{"compound": "Ga4 La1 Sc2", "space_group": "Immm", "method": "DFT (r2SCAN)", "Sc quadrupolar coupling constant CQ (absolute value) [MHz]": 8.87, "position of the highest-frequency peak in the scandium NQR spectrum [MHz]": 1.90}
{"compound": "ScMgIn2", "space_group": "Cmcm", "method": "DFT (r2SCAN)", "Mg quadrupolar coupling constant CQ (absolute value) [MHz]": 2.06, "position of the highest-frequency peak in the magnesium NQR spectrum [MHz]": 0.552, "zz component of the In electric-field-gradient tensor in its principal axis system [×10²¹ V/m²]": -6.14, "ηQ(In)": 0.58, "In quadrupolar coupling constant CQ (absolute value) [MHz]": 115, "position of the highest-frequency peak in the indium NQR spectrum [MHz]": 18.6}
{"compound": "Ca2Pt2Bi", "space_group": "C2/c", "method": "DFT (r2SCAN)", "Bi quadrupolar coupling constant CQ (absolute value) [MHz]": 263, "position of the highest-frequency peak in the bismuth NQR spectrum [MHz]": 42.9}
{"compound": "InVF6", "space_group": "P-31c", "method": "r2SCAN+U", "V quadrupolar coupling constant CQ (absolute value) [MHz]": 10.2, "position of the highest-frequency peak in the vanadium NQR spectrum [MHz]": 2.19, "zz component of the F electric-field-gradient tensor in its principal axis system [×10²¹ V/m²]": 10.8, "ηQ(F)": 0.16}
{"compound": "BaNiRuO6", "space_group": "C2", "method": "r2SCAN+U", "Ni quadrupolar coupling constant CQ (absolute value) [MHz]": 18.2, "position of the highest-frequency peak in the nickel NQR spectrum [MHz]": 9.71, "zz component of the Ru electric-field-gradient tensor in its principal axis system [×10²¹ V/m²]": -16.0, "ηQ(Ru)": 0.42, "Ru quadrupolar coupling constant CQ (absolute value) [MHz]": 178, "position of the highest-frequency peak in the ruthenium NQR spectrum [MHz]": 51.7}
{"compound": "Ta2Nb3In", "space_group": "P4/mmm", "method": "DFT (r2SCAN)", "In quadrupolar coupling constant CQ (absolute value) [MHz]": 71.2, "position of the highest-frequency peak in the indium NQR spectrum [MHz]": 11.9}
{"compound": "CaBiO2Cl", "space_group": "P21/m", "method": "DFT (r2SCAN)", "Bi quadrupolar coupling constant CQ (absolute value) [MHz]": 598, "position of the highest-frequency peak in the bismuth NQR spectrum [MHz]": 98.6, "zz component of the Cl electric-field-gradient tensor in its principal axis system [×10²¹ V/m²]": -0.88, "ηQ(Cl)": 0.31, "Cl quadrupolar coupling constant CQ (absolute value) [MHz]": 1.74, "position of the highest-frequency peak in the chlorine NQR spectrum [MHz]": 0.882}
{"compound": "IrInGa2", "space_group": "Cmcm", "method": "DFT (r2SCAN)", "Ga quadrupolar coupling constant CQ (absolute value) [MHz]": 22.9, "position of the highest-frequency peak in the gallium NQR spectrum [MHz]": 12.8}
{"compound": "N1 Sb1 Sr3", "space_group": "P63/mmc", "method": "r2SCAN+rVV10", "Sb quadrupolar coupling constant CQ (absolute value) [MHz]": 94.2, "position of the highest-frequency peak in the antimony NQR spectrum [MHz]": 28.3, "zz component of the N electric-field-gradient tensor in its principal axis system [×10²¹ V/m²]": -1.95, "ηQ(N)": 0.00, "N quadrupolar coupling constant CQ (absolute value) [MHz]": 0.964, "position of the highest-frequency peak in the nitrogen NQR spectrum [MHz]": 0.723}
{"compound": "Ag1 Ba1 Cu1 Sn2", "space_group": "I-4m2", "method": "DFT (r2SCAN)", "Cu quadrupolar coupling constant CQ (absolute value) [MHz]": 2.96, "position of the highest-frequency peak in the copper NQR spectrum [MHz]": 1.48, "zz component of the Ag electric-field-gradient tensor in its principal axis system [×10²¹ V/m²]": -0.91, "ηQ(Ag)": 0.00, "zz component of the Sn electric-field-gradient tensor in its principal axis system [×10²¹ V/m²]": 10.9, "ηQ(Sn)": 0.05}
{"compound": "Cu1 S2 Zn1", "space_group": "P-4m2", "method": "DFT (r2SCAN)", "Zn quadrupolar coupling constant CQ (absolute value) [MHz]": 2.52, "position of the highest-frequency peak in the zinc NQR spectrum [MHz]": 0.756, "zz component of the S electric-field-gradient tensor in its principal axis system [×10²¹ V/m²]": 1.82, "ηQ(S)": 0.07, "S quadrupolar coupling constant CQ (absolute value) [MHz]": 3.06, "position of the highest-frequency peak in the sulfur NQR spectrum [MHz]": 1.53}
{"compound": "Cl6 Cu1 Fe1 Rb2", "space_group": "Fm-3m", "method": "r2SCAN+U", "Cl quadrupolar coupling constant CQ (absolute value) [MHz]": 32.0, "position of the highest-frequency peak in the chlorine NQR spectrum [MHz]": 16.0}
{"compound": "Ir3 Ni1 Zn4", "space_group": "I4/mmm", "method": "DFT (r2SCAN)", "Zn quadrupolar coupling constant CQ (absolute value) [MHz]": 4.58, "position of the highest-frequency peak in the zinc NQR spectrum [MHz]": 1.23}
{"compound": "Ni2 Sb1 Zr5", "space_group": "I4/mcm", "method": "DFT (r2SCAN)", "Sb quadrupolar coupling constant CQ (absolute value) [MHz]": 38.3, "position of the highest-frequency peak in the antimony NQR spectrum [MHz]": 11.5}
{"compound": "La1 Mg1 Ru1", "space_group": "C2/m", "method": "DFT (r2SCAN)", "Mg quadrupolar coupling constant CQ (absolute value) [MHz]": 6.40, "position of the highest-frequency peak in the magnesium NQR spectrum [MHz]": 1.90, "zz component of the Ru electric-field-gradient tensor in its principal axis system [×10²¹ V/m²]": 12.9, "ηQ(Ru)": 0.11, "Ru quadrupolar coupling constant CQ (absolute value) [MHz]": 143, "position of the highest-frequency peak in the ruthenium NQR spectrum [MHz]": 42.9}
{"compound": "Bi1 Cu2 Pd5", "space_group": "I4/mmm", "method": "DFT (r2SCAN)", "Bi quadrupolar coupling constant CQ (absolute value) [MHz]": 58.4, "position of the highest-frequency peak in the bismuth NQR spectrum [MHz]": 9.73}